DFT results

* tetragonal TaRu$_2$Sb in P4/mmm, tetragonal: PET-MAD-S 1.6 (machine-learned potential) G$_{Hill}$ 57.10 GPa, Young's modulus (Voigt–Reuss–Hill average) 156.8 GPa, C$_{11}$ 263.4 GPa, C$_{12}$ 187.1 GPa, C$_{13}$ 145.5 GPa, C$_{33}$ 371.6 GPa
* LaScZn4 in P6/mmm: SevenNet-0 (machine-learned potential) G$_{Hill}$ 15.65 GPa, Young's modulus (Voigt–Reuss–Hill average) 43.24 GPa, C$_{11}$ 103.4 GPa, C$_{12}$ 64.52 GPa, C$_{13}$ 45.04 GPa, C$_{33}$ 63.01 GPa
* monoclinic Ba$_3$Sr$_3$AsP$_2$Br$_3$ in Cm, monoclinic: PET-MAD-S 1.6 (machine-learned potential) G$_{Hill}$ 17.37 GPa, Young's modulus (Voigt–Reuss–Hill average) 43.27 GPa, max. Γ phonon freq. (computed cell) 224.8 1/cm, mixing enthalpy with respect to R3m BaSrPBr and R3m BaSrAsBr 0.806 meV/atom, Voigt-Reuss-Hill Poisson ratio ν$_{VRH}$ 0.245, polycrystalline longitudinal sound velocity 3.523 km/s
* Ga4TeS3H4 in P1: PET-OMat-S+D3(BJ) (machine-learned potential) G$_{Hill}$ 12.12 GPa, Young's modulus (Voigt–Reuss–Hill average) 29.33 GPa, max. Γ phonon freq. (computed cell) 4166 1/cm, Voigt-Reuss-Hill Poisson ratio ν$_{VRH}$ 0.211
* rhombohedral In$_2$Ga$_3$Sb$_3$As$_2$ in R3m, rhombohedral: MACE-MPA-0 (machine-learned potential) G$_{Hill}$ 22.09 GPa, Young's modulus (Voigt–Reuss–Hill average) 57.34 GPa, C$_{11}$ 81.73 GPa, C$_{12}$ 32.36 GPa, C$_{13}$ 26.21 GPa, C$_{33}$ 92.29 GPa
* NiAu7 in Fm-3m: SevenNet-l3i5 (machine-learned potential) G$_{Hill}$ 18.28 GPa, Young's modulus (Voigt–Reuss–Hill average) 52.83 GPa, C$_{11}$ 179.9 GPa, C$_{12}$ 151.4 GPa, C$_{44}$ 21.59 GPa, Voigt-Reuss-Hill Poisson ratio ν$_{VRH}$ 0.445
* HfZr4VN6 in P3m1: PET-OMat-S (machine-learned potential) (remark: not the ground state) G$_{Hill}$ 129.1 GPa, Young's modulus (Voigt–Reuss–Hill average) 328.1 GPa, C$_{11}$ 393.4 GPa, C$_{12}$ 143.8 GPa, C$_{13}$ 172.6 GPa, C$_{33}$ 380.4 GPa
* rhombohedral Pb$_5$Sn$_3$ in R3m, rhombohedral: SevenNet-l3i5 (machine-learned potential) G$_{Hill}$ 2.58 GPa, Young's modulus (Voigt–Reuss–Hill average) 7.51 GPa, C$_{11}$ 30.21 GPa, C$_{12}$ 27.05 GPa, C$_{13}$ 29.12 GPa, C$_{33}$ 39.73 GPa
* tetragonal La$_2$RhSe in P4/mmm, tetragonal: MACE-MPA-0 (machine-learned potential) G$_{Hill}$ 25.28 GPa, Young's modulus (Voigt–Reuss–Hill average) 67.03 GPa, C$_{11}$ 91.46 GPa, C$_{12}$ 63.40 GPa, C$_{13}$ 37.51 GPa, C$_{33}$ 117.8 GPa
* trigonal RbGeSbBr$_6$ in P312, trigonal: PBEsol G$_{Hill}$ 3.91 GPa, Young's modulus (Voigt–Reuss–Hill average) 10.51 GPa, C$_{11}$ 22.71 GPa, C$_{12}$ 14.08 GPa, C$_{13}$ 8.84 GPa
* Ti4MoPd in P4/mmm: MACE-MPA-0 (machine-learned potential) (remark: doubtful: the cell is unstable against strain in DFT) G$_{Hill}$ 30.65 GPa, Young's modulus (Voigt–Reuss–Hill average) 85.85 GPa, C$_{11}$ 179.1 GPa, C$_{12}$ 103.7 GPa, C$_{13}$ 130.7 GPa, C$_{33}$ 234.1 GPa
* orthorhombic Ga$_2$AlPBi$_2$ in Imm2, orthorhombic: PET-OMAD-S (machine-learned potential) G$_{Hill}$ 22.71 GPa, Young's modulus (Voigt–Reuss–Hill average) 59.20 GPa, Voigt-Reuss-Hill Poisson ratio ν$_{VRH}$ 0.303, polycrystalline longitudinal sound velocity 3.596 km/s, isotropic aggregate V$_S$ 1.910 km/s, θ$_D$ from the mean sound velocity 210.9 K
* GaAlNP in R3m: PBEsol G$_{Hill}$ 51.72 GPa, Young's modulus (Voigt–Reuss–Hill average) 134.0 GPa, C$_{11}$ 170.7 GPa, C$_{12}$ 72.95 GPa, C$_{13}$ 62.68 GPa, C$_{33}$ 259.1 GPa
* tetragonal RhIn$_2$ in I4/mcm, tetragonal: PBEsol G$_{Hill}$ 42.25 GPa, Young's modulus (Voigt–Reuss–Hill average) 110.2 GPa, C$_{11}$ 137.7 GPa, C$_{12}$ 97.33 GPa, C$_{13}$ 54.49 GPa, C$_{33}$ 156.2 GPa
* orthorhombic GaAl$_5$P$_3$Sb$_3$ in Pmm2, orthorhombic: PET-OMAD-S (machine-learned potential) G$_{Hill}$ 32.14 GPa, Young's modulus (Voigt–Reuss–Hill average) 82.52 GPa, Voigt-Reuss-Hill Poisson ratio ν$_{VRH}$ 0.284, estimated Vickers hardness (empirical correlation) 4.853 GPa, polycrystalline longitudinal sound velocity 5.306 km/s, isotropic aggregate V$_S$ 2.915 km/s
* orthorhombic In$_2$Ga$_2$AsSb$_3$ in Pmm2, orthorhombic: PBEsol G$_{Hill}$ 25.59 GPa, Young's modulus (Voigt–Reuss–Hill average) 65.49 GPa, Voigt-Reuss-Hill Poisson ratio ν$_{VRH}$ 0.280, estimated Vickers hardness (empirical correlation) 3.864 GPa, polycrystalline longitudinal sound velocity 3.859 km/s, isotropic aggregate V$_S$ 2.135 km/s
* rhombohedral LiGePSe in R3m, rhombohedral: PET-OMat-S (machine-learned potential) G$_{Hill}$ 18.46 GPa, Young's modulus (Voigt–Reuss–Hill average) 47.64 GPa, C$_{11}$ 78.81 GPa, C$_{12}$ 28.06 GPa, C$_{13}$ 17.27 GPa, C$_{33}$ 62.72 GPa
* orthorhombic BaCa$_2$ZnO$_4$ in Cmmm, orthorhombic: rigid-ion Morse (force field) G$_{Hill}$ 47.13 GPa, Young's modulus (Voigt–Reuss–Hill average) 122.7 GPa, max. Γ phonon freq. (computed cell) 563.1 1/cm, Voigt-Reuss-Hill Poisson ratio ν$_{VRH}$ 0.302, polycrystalline longitudinal sound velocity 5.641 km/s, isotropic aggregate V$_S$ 3.005 km/s
* HfSn2GeO8 in P2/m: MACE-MPA-0 (machine-learned potential) G$_{Hill}$ 95.57 GPa, Young's modulus (Voigt–Reuss–Hill average) 245.0 GPa, Voigt-Reuss-Hill Poisson ratio ν$_{VRH}$ 0.282, polycrystalline longitudinal sound velocity 6.625 km/s, isotropic aggregate V$_S$ 3.651 km/s, θ$_D$ from the mean sound velocity 530.6 K
* TiZrPtS6 in P3m1: rVV10 G$_{Hill}$ 27.52 GPa, Young's modulus (Voigt–Reuss–Hill average) 68.32 GPa, C$_{11}$ 144.2 GPa, C$_{12}$ 38.05 GPa, C$_{13}$ 16.61 GPa
* CaMg3Sc2Ag6 in I4mm: PET-OMAD-S (machine-learned potential) G$_{Hill}$ 21.59 GPa, Young's modulus (Voigt–Reuss–Hill average) 58.08 GPa, max. Γ phonon freq. (computed cell) 234.2 1/cm, mixing enthalpy with respect to P4/mmm Ca$_2$ScAg$_3$ and P4/mmm Mg$_2$ScAg$_3$ 8.659 meV/atom, Voigt-Reuss-Hill Poisson ratio ν$_{VRH}$ 0.345, polycrystalline longitudinal sound velocity 3.881 km/s
* orthorhombic SrCaCdAsSb in Cmc2$_1$, orthorhombic: PET-OMat-S (machine-learned potential) G$_{Hill}$ 21.57 GPa, Young's modulus (Voigt–Reuss–Hill average) 53.96 GPa, max. Γ phonon freq. (computed cell) 206.1 1/cm, Voigt-Reuss-Hill Poisson ratio ν$_{VRH}$ 0.251, polycrystalline longitudinal sound velocity 3.660 km/s, isotropic aggregate V$_S$ 2.111 km/s
* orthorhombic Ag$_2$CdTiS$_2$Se$_2$ in Fmm2, orthorhombic: SevenNet-l3i5 (machine-learned potential) G$_{Hill}$ 11.97 GPa, Young's modulus (Voigt–Reuss–Hill average) 33.26 GPa, Voigt-Reuss-Hill Poisson ratio ν$_{VRH}$ 0.390, polycrystalline longitudinal sound velocity 3.716 km/s, isotropic aggregate V$_S$ 1.579 km/s, θ$_D$ from the mean sound velocity 179.7 K
* K4ZnBi2 in R-3m: PET-OMAD-S (machine-learned potential) G$_{Hill}$ 5.70 GPa, Young's modulus (Voigt–Reuss–Hill average) 14.70 GPa, C$_{11}$ 21.28 GPa, C$_{12}$ 7.59 GPa, C$_{13}$ 4.58 GPa, C$_{33}$ 28.37 GPa